{"compound": "Cu (111), bare", "system": "reaction imidazole → N2C3H3* + H* (by N-H scission), surface cell area 0.88 nm²", "method": "RPBE//r2SCAN+rVV10", "remark": "not checked against measurements", "ΔE, separated reactants → adsorbed products, annealed surface [eV]": 1.17}
{"compound": "antipolar orthorhombic (Pbca) Hf0.5Zr0.5O2 doped with 3.12 cat.% Ca, charge-compensated by oxygen vacancies on 1.56% of the O sites", "system": "on a (001) polar-phase template at -1% epitaxial strain, in its own energetically favored orientation, one Zr16Hf15CaO63 quasirandom configuration", "method": "GGA-PBEsol", "remark": "not checked against measurements", "computed band-gap energy (counting any defect levels) [eV]": 3.80}
{"compound": "monoclinic Ga2O3", "space_group": "C2/m, #12", "system": "monoclinic β-gallia structure, b < c < a, β = 104°, isotropic in-plane tensile strain in (010), stress-free along the normal", "method": "r²SCAN", "remark": "past the first instability in r2SCAN; on a coarse k-mesh that may miss the band edges", "band gap at the r2SCAN maximum stress [eV]": 1.82}
{"compound": "an isolated pair of neutral Zn and Kr atoms", "system": "lowest electronic state found, head-on collision, by centre-of-mass energy", "method": "scalar-relativistic r2SCAN", "remark": "not checked against measurements", "r_min at 1000 eV [Å]": 0.596, "r_min at 3000 eV [Å]": 0.4139}